Computed values

With HSE12s, we obtain for Mo₂Si₃C₅ (010) in Imm2, no. 44 (22.9 Å film) a work function of 5.19 eV.

Calculations on Sc₃SiN (100) in P4/mbm, no. 127 (9.1 Å film) with HSE06 hybrid DFT yield a work function of 2.40 eV.

With v2-sregTM, we obtain for MgSc₂Ir (110) in Fm3̄m, no. 225 (11.7 Å film) a work function of 4.08 eV.

With HSE12s, we obtain for the (10-10) surface of Ni6Ge2Si in P-62m (11.1 Å film) a work function of 4.88 eV.